First-principles data

1. trigonal ordered In0.75Ga0.25Se (No. 156), uniaxially strained by +1.5% along [1-100], zero transverse strain: PBEsol+D3(BJ) calculated band-gap energy 0.15 eV
2. trigonal Sn2PtS6 (No. 164): DFT-LDA bulk modulus K 50 GPa
3. tetragonal BaAu2Se2 (No. 139): PET-OMAD-S (machine-learned potential) C44 13.19 GPa
4. hexagonal MoP (No. 194), under biaxial strain of +3% in the (0001) plane, other dimensions fixed: DFT-LDA DOS at the Fermi level 0.431 states/eV per atom, mean Fermi velocity ⟨v_F⟩ 5.851 10⁵ m/s, ΔE vs. the undeformed cell 38.35 meV/atom, mean in-plane normal stress in the tension-positive convention 13.43 GPa
5. monoclinic TaNbMo2Ir4Si4 (No. 6), under biaxial strain of -0.8% in the (001) plane: GGA-PBEsol lattice parameter a 6.255 angstrom, unit-cell edge length b 3.767 angstrom, lattice parameter c 7.221 angstrom, density 13.15 g/cc, mean nearest-neighbor separation 2.441 angstrom, distance from niobium to the closest atom in its first coordination shell 2.634 angstrom
6. tetragonal Pt6ZnSn (No. 123): GGA-PBEsol electronic DOS in a window of about ±0.2 eV centered on the Fermi energy 0.730 states/eV per atom
7. hexagonal ZrMoS4 (No. 187): rev-vdW-DF2 volume 19.9 Å³ per atom
8. monoclinic Hf2NbTiSi4 (No. 6): GGA-PBEsol density 8.034 g/cc, mean nearest-neighbor separation 2.521 angstrom, lattice parameter a 5.109 angstrom, unit-cell edge length b 3.704 angstrom, lattice parameter c 6.665 angstrom, β (conventional cell) 90.04 °